Computed values

We ran ωB97M-V without VV10//ωB97X-D3(BJ) on gaseous ScEt2(NH2) (name: amidodiethylscandium) (remark: not checked against measurements) and found that its mean electronic polarisability at zero frequency is 14.7 Å³.
When Mo(CO)6 adsorbed on bare In0.5Ga0.5As(110) (coverage 0.69 per nm², intact) is calculated with r²SCAN+rVV10 (remark: the alloy is an ordered stand-in), the deformation energy of the surface is 0.00 eV, the energy cost of distorting the adsorbate from its free geometry to its adsorbed geometry is 0.01 eV, the interaction energy between the deformed adsorbate and the deformed surface is -0.59 eV and the nonlocal dispersion component of E$_{ads}$ is -0.37 eV.